tetragonal intermetallic ZrNi<sub>15</sub>In<sub>4</sub> (P4/mmm, No. 123) / r²SCAN / mean Bader charge (Zr): 1.57 e / mean Bader charge (Ni): -0.25 e / mean Bader charge (In): 0.54 e
SnSbSe4 (P2/m) / r²SCAN+rVV10 / mean Bader charge (Sn): 1.35 e / mean Bader charge (Sb): 1.11 e / mean Bader charge (Se): -0.62 e
tetragonal intermetallic BaAg<sub>2</sub>Au<sub>4</sub> (I4/mmm, No. 139) / r²SCAN / mean Bader charge (Ba): 1.36 e / mean Bader charge (Ag): 0.16 e / mean Bader charge (Au): -0.42 e
monoclinic sodium lithium tin arsenide NaLiSnAs<sub>2</sub> (C2/m, No. 12) / r²SCAN+rVV10 / mean Bader charge (Na): 0.84 e / mean Bader charge (Li): 0.86 e / mean Bader charge (Sn): 0.68 e / mean Bader charge (As): -1.19 e
orthorhombic Zr<sub>3</sub>PN (Cmcm, No. 63) / r²SCAN / mean Bader charge (Zr): 1.31 e / mean Bader charge (P): -2.01 e / mean Bader charge (N): -1.93 e
Cs2NaNiCl6 (P-3m1) / r²SCAN+U+rVV10 / mean Bader charge (Cs): 0.88 e / mean Bader charge (Na): 0.86 e / mean Bader charge (Ni): 1.16 e / mean Bader charge (Cl): -0.63 e
triclinic intermetallic Zr<sub>2</sub>CoNi (P-1, No. 2) / r²SCAN / mean Bader charge (Zr): 1.32 e / mean Bader charge (Co): -1.37 e / mean Bader charge (Ni): -1.28 e
RaRu2Xe5F22 (Fmmm) / r²SCAN / mean Bader charge (Ra): 1.85 e / mean Bader charge (Ru): 2.54 e / mean Bader charge (Xe): 1.26 e / mean Bader charge (F): -0.60 e
monoclinic Zn<sub>2</sub>Te<sub>3</sub>O<sub>8</sub> (C2/c, No. 15) / r²SCAN / mean Bader charge (Zn): 1.41 e / mean Bader charge (Te): 2.37 e / mean Bader charge (O): -1.24 e
orthorhombic intermetallic MgRh<sub>3</sub>Sn<sub>2</sub> (Cmmm, No. 65) / r²SCAN / mean Bader charge (Mg): 1.62 e / mean Bader charge (Rh): -0.93 e / mean Bader charge (Sn): 0.58 e
rhombohedral intermetallic Mg<sub>2</sub>Pd<sub>3</sub>Sn (R-3m, No. 166) / r²SCAN / mean Bader charge (Mg): 1.56 e / mean Bader charge (Pd): -1.06 e / mean Bader charge (Sn): 0.06 e
monoclinic magnesium gallium chloride MgGa<sub>2</sub>Cl<sub>8</sub> (C2/c, No. 15) / r²SCAN+rVV10 / mean Bader charge (Mg): 1.74 e / mean Bader charge (Ga): 1.65 e / mean Bader charge (Cl): -0.63 e
tetragonal strontium yttrium nickel oxide SrYNiO<sub>4</sub> (I4mm, No. 107) / r²SCAN+U / mean Bader charge (Sr): 1.58 e / mean Bader charge (Y): 2.22 e / mean Bader charge (Ni): 1.42 e / mean Bader charge (O): -1.30 e
C5H8Cl3MnNO (P21/c) / r²SCAN+rVV10 / mean Bader charge (N): -1.36 e / mean Bader charge (H): 0.30 e / mean Bader charge (Mn): 1.45 e / mean Bader charge (C): 0.20 e / mean Bader charge (O): -1.25 e / mean Bader charge (Cl): -0.75 e
Ba4Y2Cu6NiO15 (Cm) / r²SCAN+U / mean Bader charge (Ba): 1.56 e / mean Bader charge (Y): 2.25 e / mean Bader charge (Cu): 1.10 e / mean Bader charge (Ni): 1.30 e / mean Bader charge (O): -1.24 e
tetragonal copper gallium aluminum selenide Cu<sub>2</sub>GaAlSe<sub>4</sub> (I-42m, No. 121) / r²SCAN / mean Bader charge (Cu): 0.41 e / mean Bader charge (Ga): 1.07 e / mean Bader charge (Al): 2.19 e / mean Bader charge (Se): -1.02 e